## SrLuCuSe2S (Cmc21)
WC results
harmonic average of the effective mass of holes over crystal directions: 0.475 mₑ

## CuAlW2O8 (C2/c)
GGA-PBEsol results
harmonic average of the effective mass of holes over crystal directions: 2.485 mₑ
GH: 73.56 GPa
Hill-averaged Young's modulus: 193.7 GPa
maximum zone-centre phonon frequency ω_max of the modelled cell: 875.2 cm-1
ν_VRH: 0.317
speed of sound (longitudinal, polycrystalline): 5.914 km s⁻¹